Computed values

When ScGe2SbTe5 in P3m1 (-2.4% biaxial strain parallel to (0001)) is calculated with rVV10, the ε⊥ (normal to the (0001) plane) is 1.975 %.